DFT (r2SCAN) gives Ti$_2$Si$_2$O$_7$ (C2/m) a net spin moment of 0.2 μ_B/atom.

BLYP gives SrMnAs (P4/nmm) (at 4.5 GPa) a net spin moment of 0.7 μ_B/atom.

DFT-PBEsol gives FeTi2BiO6 (I4mm) a net spin moment of 0.4 μ_B/atom.

PBEsol+SOC predicts that Co$_2$AuSn (P4/mmm) (under biaxial strain of +2% in the (100) plane) has a net spin moment of 0.3 μ_B/atom.

BEEF-vdW predicts that UPdGe (P$\bar{6}$2m) has a net spin moment of 0.9 μ_B/atom.

DFT (LDA) predicts that BaMnSb$_2$O$_8$ (C2/m) (magnetic ordering: UUD) has a net spin moment of 0.1 μ_B/atom.

DFT-PBEsol predicts that Cr4MgGa (P4/nmm) (remark: not the ground state; doubtful) has a net spin moment of 0.0 μ_B/atom.

DFT-PBEsol predicts that CoCu$_5$ (P2/m) (lattice fixed to that of AlCu$_5$) has a net spin moment of 0.2 μ_B/atom.